First-principles data

crystal  space group  system  method  remark  result
ordered Hf₀.₅Zr₀.₅O₂  P2₁  Ga_Zr, alloy with an ordered atomic arrangement  DFT-HSE06  this charge state isn't settled  distance between Ga and its nearest neighbor O in the +1 charge state 1.87 angstrom; off-center displacement of Ga (charge state +1) 0.40 angstrom; distance between Ga and its nearest neighbor O in the -1 charge state 1.95 angstrom; off-center displacement of Ga (charge state -1) 0.20 angstrom; distance between Ga and its nearest neighbor O in the -3 charge state 2.14 angstrom; off-center displacement of Ga (charge state -3) 0.15 angstrom
alpha-quartz silicon(IV) oxide  -  Ga_Si  DD-RSH-CAM  this charge state isn't settled  distance between Ga and its nearest neighbor O in the 0 charge state 1.74 angstrom; off-center displacement of Ga (charge state 0) 0.31 angstrom; distance between Ga and its nearest neighbor O in the -1 charge state 1.78 angstrom; off-center displacement of Ga (charge state -1) 0.10 angstrom; distance between Ga and its nearest neighbor O in the -3 charge state 1.85 angstrom; off-center displacement of Ga (charge state -3) 0.29 angstrom
ordered PbZr₀.₅Ti₀.₅O₃  R3m  Ga_Ti  DD-RSH-CAM  this charge state isn't settled  distance between Ga and its nearest neighbor O in the +3 charge state 1.89 angstrom; off-center displacement of Ga (charge state +3) 0.34 angstrom; distance between Ga and its nearest neighbor O in the +2 charge state 1.81 angstrom; off-center displacement of Ga (charge state +2) 0.55 angstrom; distance between Ga and its nearest neighbor O in the -1 charge state 1.95 angstrom; off-center displacement of Ga (charge state -1) 0.04 angstrom
ferroelectric LiTaO3  R3c  Ga on Ta's site  DD-RSH-CAM  -  distance between Ga and its nearest neighbor O in the -2 charge state 1.93 angstrom; off-center displacement of Ga (charge state -2) 0.01 angstrom
zirconium(IV) silicate  I4₁/amd  Ga_Zr  DFT-HSE06  -  distance between Ga and its nearest neighbor O in the +1 charge state 1.93 angstrom; off-center displacement of Ga (charge state +1) 0.43 angstrom; distance between Ga and its nearest neighbor O in the -1 charge state 2.05 angstrom; off-center displacement of Ga (charge state -1) 0.05 angstrom; distance between Ga and its nearest neighbor O in the -3 charge state 2.31 angstrom; off-center displacement of Ga (charge state -3) 0.00 angstrom
B-ditantalum pentoxide  -  Ga_Ta  DD-RSH-CAM  -  distance between Ga and its nearest neighbor O in the 0 charge state 1.83 angstrom; off-center displacement of Ga (charge state 0) 0.24 angstrom; distance between Ga and its nearest neighbor O in the -1 charge state 1.91 angstrom; off-center displacement of Ga (charge state -1) 0.18 angstrom; distance between Ga and its nearest neighbor O in the -2 charge state 1.88 angstrom; off-center displacement of Ga (charge state -2) 0.08 angstrom
α-quartz GeO2  P3121  Ga on Ge's site  DD-RSH-CAM  -  distance between Ga and its nearest neighbor O in the +3 charge state 1.74 angstrom; off-center displacement of Ga (charge state +3) 2.05 angstrom; distance between Ga and its nearest neighbor O in the 0 charge state 1.76 angstrom; off-center displacement of Ga (charge state 0) 0.26 angstrom; distance between Ga and its nearest neighbor O in the -1 charge state 1.80 angstrom; off-center displacement of Ga (charge state -1) 0.06 angstrom
rhombohedral yttrium oxide fluoride  R-3m  Ga_Y  DFT-r2SCAN  -  distance between Ga and its nearest neighbor O in the 0 charge state 1.89 angstrom; off-center displacement of Ga (charge state 0) 0.56 angstrom